Q: What does DLPNO-CCSD(T)/CBS//B3LYP-D4 plus ωB97M-V/SMD solvation with no outer waters give for the aqueous equilibrium [Hf(OH)6]²⁻ + C2H4O2 ⇌ [Hf(C2H3O2)(OH)5]²⁻ + H2O (ligand, in any protonation state: acetate) (remark: not checked against measurements, and ωB97M-V/SMD's mean absolute error on binding constants is 8.1 log units)?
A: The base-10 logarithm of the equilibrium constant at 25 °C is 5.9.

Q: What does r2SCAN-D4/SMD//B3LYP-D4 with 12 explicit outer waters give for the aqueous equilibrium [ReO2(O2)(OH)(H2O)] + H2O2 ⇌ [ReO3(HO2)(H2O2)(H2O)] (ligand, in any protonation state: peroxide) (remark: not checked against measurements, and ωB97M-V/SMD's mean absolute error on binding constants is 1.8 log units; a species may have a lower form; a species often fell apart among outer waters)?
A: The base-10 logarithm of the equilibrium constant at 25 °C is 1.5.

Task: estimate the PBE0-D3(BJ)/SMD//B3LYP-D4 with no outer waters result for the aqueous equilibrium [Ta(C2H3O2)(OH)4(H2O)] + C2H4O2 ⇌ [Ta(C2H3O2)2(OH)3] + 2 H2O (ligand, in any protonation state: acetate) (remark: not checked against measurements, and ωB97M-V/SMD's mean absolute error on binding constants is 8.1 log units).
Answer: base-10 logarithm of the equilibrium constant at 25 °C -0.3

Q: What does ωB97M-V/SMD//B3LYP-D4 with 12 explicit outer waters give for the conversion of [MoO4]²⁻ and C2H5NO2 to [MoO3(C2H3NO2)]²⁻ and H2O in the aqueous phase (ligand, in any protonation state: acetohydroxamate) (remark: not checked against measurements, and ωB97M-V/SMD's mean absolute error on binding constants is 1.8 log units)?
A: The base-10 logarithm of the equilibrium constant at 25 °C is -2.2 and the standard molar Gibbs energy of reaction at 25 °C is 12.3 kJ mol⁻¹.

Task: estimate the ωB97M-V/C-PCM//B3LYP-D4 with no outer waters and a literature proton hydration energy result for the aqueous-phase complexation reaction Zr(OH)4(H2O)2 + H2PO2⁻ + H⁺ ⇌ Zr(H2PO2)(OH)3(H2O)2 + H2O (ligand, in any protonation state: hypophosphite) (remark: not checked against measurements, and ωB97M-V/SMD's mean absolute error on binding constants is 8.1 log units).
Answer: base-10 logarithm of the equilibrium constant at 25 °C 13.9

Q: What does ωB97M-V/SMD//B3LYP-D4 with no outer waters give for the aqueous equilibrium [MoO3(C2H3O2)(OH)]²⁻ + C2H4O2 ⇌ [MoO3(C2H3O2)2(H2O)]²⁻ (ligand, in any protonation state: acetate) (remark: not checked against measurements, and ωB97M-V/SMD's mean absolute error on binding constants is 8.1 log units)?
A: The base-10 logarithm of the equilibrium constant at 25 °C is 1.0 and the standard molar Gibbs energy of reaction at 25 °C is -5.9 kJ mol⁻¹.

Q: What does DLPNO-CCSD(T)/CBS//B3LYP-D4 plus ωB97M-V/SMD solvation with no outer waters and a literature proton hydration energy give for the aqueous-phase complexation reaction Ti(OH)4(H2O)2 + NO3⁻ + H⁺ ⇌ TiO(NO3)(OH)(H2O)3 + H2O (ligand, in any protonation state: nitrate) (remark: not checked against measurements, and ωB97M-V/SMD's mean absolute error on binding constants is 8.1 log units)?
A: The base-10 logarithm of the equilibrium constant at 25 °C is 11.7.

Task: estimate the PBE0-D3(BJ)/SMD//B3LYP-D4 with no outer waters result for the aqueous equilibrium [WO3(OH)]⁻ + H3PO4 + H2O ⇌ [WO2(HPO4)(OH)(H2O)2]⁻ (ligand, in any protonation state: phosphate) (remark: not checked against measurements, and ωB97M-V/SMD's mean absolute error on binding constants is 8.1 log units).
Answer: base-10 logarithm of the equilibrium constant at 25 °C 3.2

Q: What does DLPNO-CCSD(T)/CBS//B3LYP-D4 plus ωB97M-V/SMD solvation with no outer waters give for ligand substitution in aqueous medium ([Ti(OH)4(H2O)2] + C3H7NO2 ⇄ [Ti(C3H6NO2)(OH)3(H2O)] + 2 H2O) (ligand, in any protonation state: L-alaninate) (remark: not checked against measurements, and ωB97M-V/SMD's mean absolute error on binding constants is 8.1 log units)?
A: The base-10 logarithm of the equilibrium constant at 25 °C is 9.5.

Q: What does DLPNO-CCSD(T)/CBS//B3LYP-D4 plus ωB97M-V/SMD solvation with no outer waters give for ligand substitution in aqueous medium ([NbO(OH)3(H2O)2] + C4H6O6 ⇄ [Nb(C4H4O6)(OH)3(H2O)] + 2 H2O) (ligand, in any protonation state: L-tartrate) (remark: not checked against measurements, and ωB97M-V/SMD's mean absolute error on binding constants is 8.1 log units)?
A: The base-10 logarithm of the equilibrium constant at 25 °C is 3.5.

Q: What does PBE0-D3(BJ)/SMD//B3LYP-D4 with 12 explicit outer waters give for the aqueous equilibrium [Sn(OH)4(H2O)2] + H3PO4 ⇌ [Sn(H2PO4)(OH)3(H2O)2] + H2O (ligand, in any protonation state: phosphate) (remark: not checked against measurements, and ωB97M-V/SMD's mean absolute error on binding constants is 1.8 log units)?
A: The base-10 logarithm of the equilibrium constant at 25 °C is 2.3.

Q: What does r2SCAN-D4/SMD//B3LYP-D4 with 12 explicit outer waters give for the reaction [Hf(OH)4(H2O)2] + C2H4O3 ⇌ [Hf(C2H2O3)(OH)2(H2O)3] + H2O in aqueous solution (ligand, in any protonation state: glycolate) (remark: not checked against measurements, and ωB97M-V/SMD's mean absolute error on binding constants is 1.8 log units)?
A: The base-10 logarithm of the equilibrium constant at 25 °C is 7.4.

Task: estimate the LC-ωPBE-D3(BJ)/SMD//B3LYP-D4 with no outer waters result for the aqueous complexation of [Sb(OH)3] by NH3 to produce [Sb(NH3)(OH)3] (remark: not checked against measurements, and ωB97M-V/SMD's mean absolute error on binding constants is 8.1 log units).
Answer: base-10 logarithm of the equilibrium constant at 25 °C -2.1

Task: estimate the LC-ωPBE-D3(BJ)/SMD//B3LYP-D4 with no outer waters result for the reaction [ReO3F(H2O)2] + HF ⇌ [ReO2F2(OH)(H2O)] + H2O in aqueous solution (remark: not checked against measurements, and ωB97M-V/SMD's mean absolute error on binding constants is 8.1 log units).
Answer: base-10 logarithm of the equilibrium constant at 25 °C -1.1

Q: What does ωB97M-V/SMD//B3LYP-D4 with 12 explicit outer waters plus a DLPNO-CCSD(T) correction found without them give for the aqueous complexation of [Ge(OH)4] by H3PO4 to produce [Ge(H2PO4)(OH)3(H2O)] (ligand, in any protonation state: phosphate) (remark: not checked against measurements, and ωB97M-V/SMD's mean absolute error on binding constants is 1.8 log units)?
A: The base-10 logarithm of the equilibrium constant at 25 °C is -1.5.

Task: estimate the ωB97M-V/SMD//B3LYP-D4 with 12 explicit outer waters plus a DLPNO-CCSD(T) correction found without them result for the aqueous equilibrium [TaO(OH)4(H2O)]⁻ + HF ⇌ [TaF(OH)5]⁻ + H2O (remark: not checked against measurements, and ωB97M-V/SMD's mean absolute error on binding constants is 1.8 log units).
Answer: base-10 logarithm of the equilibrium constant at 25 °C 3.2

Task: estimate the LC-ωPBE-D3(BJ)/SMD//B3LYP-D4 with no outer waters and a literature proton hydration energy result for the aqueous equilibrium [MoO(OH)3(H2O)] + Cl⁻ + H⁺ ⇌ [MoOCl(OH)2(H2O)2] (remark: not checked against measurements, and ωB97M-V/SMD's mean absolute error on binding constants is 8.1 log units).
Answer: base-10 logarithm of the equilibrium constant at 25 °C 9.5

Q: What does PBE0-D3(BJ)/SMD//B3LYP-D4 with 12 explicit outer waters give for ligand substitution in aqueous medium ([TaO(OH)3(H2O)2] + C4H6O5 ⇄ [Ta(C4H4O5)(OH)3(H2O)] + 2 H2O) (ligand, in any protonation state: L-malate) (remark: not checked against measurements, and ωB97M-V/SMD's mean absolute error on binding constants is 1.8 log units)?
A: The base-10 logarithm of the equilibrium constant at 25 °C is 7.7.

Q: What does ωB97M-V/SMD//B3LYP-D4 with no outer waters give for the reaction [RuOF4(H2O)] + HF ⇌ [RuOF4(HF)] + H2O in aqueous solution (remark: not checked against measurements, and ωB97M-V/SMD's mean absolute error on binding constants is 8.1 log units)?
A: The base-10 logarithm of the equilibrium constant at 25 °C is -9.0 and the standard molar Gibbs energy of reaction at 25 °C is 51.1 kJ mol⁻¹.

Task: estimate the PBE0-D3(BJ)/SMD//B3LYP-D4 with 12 explicit outer waters result for the aqueous-phase complexation reaction Zr(OH)4(H2O)2 + NCS⁻ + H⁺ ⇌ Zr(NCS)(OH)3(H2O)2 + H2O (ligand, in any protonation state: thiocyanate) (remark: not checked against measurements, and ωB97M-V/SMD's mean absolute error on binding constants is 1.8 log units).
Answer: base-10 logarithm of the equilibrium constant at 25 °C 4.7

Task: estimate the ωB97M-V/SMD//B3LYP-D4 with no outer waters result for the aqueous equilibrium [Sb(OH)3] + C2H5NO2 ⇌ [Sb(C2H4NO2)(OH)2(H2O)] (ligand, in any protonation state: glycinate) (remark: not checked against measurements, and ωB97M-V/SMD's mean absolute error on binding constants is 8.1 log units).
Answer: base-10 logarithm of the equilibrium constant at 25 °C -2.9 and standard molar Gibbs energy of reaction at 25 °C 16.7 kJ mol⁻¹

Task: estimate the ωB97M-V/SMD//B3LYP-D4 with 12 explicit outer waters plus a DLPNO-CCSD(T) correction found without them result for the aqueous equilibrium [WO3(OH)]⁻ + C3H4O4 ⇌ [WO2(C3H2O4)(OH)(H2O)]⁻ (ligand, in any protonation state: malonate) (remark: not checked against measurements, and ωB97M-V/SMD's mean absolute error on binding constants is 1.8 log units).
Answer: base-10 logarithm of the equilibrium constant at 25 °C 5.8

Q: What does LC-ωPBE-D3(BJ)/SMD//B3LYP-D4 with no outer waters give for the aqueous equilibrium [VO2(H2O)4]⁺ + C4H6O6 ⇌ [VO2(C4H6O6)(H2O)3]⁺ + H2O (ligand, in any protonation state: L-tartrate) (remark: not checked against measurements, and ωB97M-V/SMD's mean absolute error on binding constants is 8.1 log units)?
A: The base-10 logarithm of the equilibrium constant at 25 °C is -4.3.

Task: estimate the ωB97M-V/SMD//B3LYP-D4 with 12 explicit outer waters plus a DLPNO-CCSD(T) correction found without them result for the equilibrium in water between reactants [SiO(OH)3]⁻ + C3H4O4 and products [Si(C3H2O4)(OH)3]⁻ + H2O (ligand, in any protonation state: malonate) (remark: not checked against measurements, and ωB97M-V/SMD's mean absolute error on binding constants is 1.8 log units).
Answer: base-10 logarithm of the equilibrium constant at 25 °C 2.5